{"compound": "Li2MnTeO6", "space_group": "C2", "method": "HSE06", "lattice parameter a [Å]": 5.138, "lattice parameter b [Å]": 8.537, "unit cell dimension c [Å]": 5.280, "mass density [g/cm^3]": 4.545, "average nearest-neighbor distance [Å]": 1.920, "conventional unit cell angle β [deg]": 112.7}
{"compound": "AgAuPdSc", "space_group": "No. 119", "method": "r2SCAN", "lattice parameter a [Å]": 4.066, "unit cell dimension c [Å]": 8.223}
{"compound": "Pb3Sn2Se5", "space_group": "R-3m", "method": "r2SCAN", "lattice parameter a [Å]": 4.323, "unit cell dimension c [Å]": 53.00, "mass density [g/cm^3]": 7.281, "average nearest-neighbor distance [Å]": 3.045, "shortest nearest-neighbor distance [Å]": 3.020}
{"compound": "HfRuPtSi2", "space_group": "I-4m2", "method": "r2SCAN", "lattice parameter a [Å]": 3.948, "unit cell dimension c [Å]": 9.871}
{"compound": "PdRb₂O₂", "space_group": "No. 36", "method": "HSE06", "lattice parameter a [Å]": 3.182, "lattice parameter b [Å]": 11.44, "unit cell dimension c [Å]": 10.13, "mass density [g/cm^3]": 5.570, "average nearest-neighbor distance [Å]": 2.345, "shortest nearest-neighbor distance [Å]": 2.060}
{"compound": "rock salt BaO", "method": "r2SCAN", "lattice parameter a [Å]": 5.542, "experiment": "a = 5.52 Å (sodium chloride structure, 298 K)"}
{"compound": "Cu₂Rh", "space_group": "No. 164", "system": "substitutional Co on the Rh site, 1 in 9", "method": "r2SCAN", "lattice parameter a [Å]": 2.603, "unit cell dimension c [Å]": 6.294, "average bond length at the dopant site (12 nearest neighbors) [Å]": 2.596, "relative change in volume per atom [%]": -0.795}
{"compound": "ordered In₀.₅Al₀.₅As₀.₅Sb₀.₅", "space_group": "No. 160", "system": "substitutional Te on the Sb site (next to 1 Al and 3 In), 1 in 8", "method": "r2SCAN", "lattice parameter a [Å]": 4.345, "unit cell dimension c [Å]": 42.84, "average bond length at the dopant site (4 nearest neighbors) [Å]": 2.837, "relative change in volume per atom [%]": 0.998}
{"compound": "Ba2ScAuO6", "space_group": "Fm-3m", "system": "N substituting for O, 1 in 24", "method": "r2SCAN", "lattice parameter a [Å]": 8.202, "average bond length at the dopant site (2 nearest neighbors) [Å]": 2.081, "relative change in volume per atom [%]": 0.488}
{"compound": "Co2WSi2", "space_group": "I4/mmm", "method": "r2SCAN", "lattice parameter a [Å]": 3.512, "unit cell dimension c [Å]": 9.821, "mass density [g/cm^3]": 9.810, "average nearest-neighbor distance [Å]": 2.298, "shortest nearest-neighbor distance [Å]": 2.188}
{"compound": "TlLi₂", "space_group": "No. 63", "system": "substitutional Pb on the Tl site, 1 in 12", "method": "r2SCAN", "lattice parameter a [Å]": 4.729, "lattice parameter b [Å]": 10.11, "unit cell dimension c [Å]": 4.773, "average bond length at the dopant site (14 nearest neighbors) [Å]": 3.118, "relative change in volume per atom [%]": 0.351}
{"compound": "Hf₃Si₂", "space_group": "No. 127", "system": "substitutional Cd on the Hf site (4-fold site), 8.33% Cd", "method": "r2SCAN", "lattice parameter a [Å]": 6.983, "unit cell dimension c [Å]": 3.666, "average bond length at the dopant site (4 nearest neighbors) [Å]": 2.857, "relative change in volume per atom [%]": -0.336}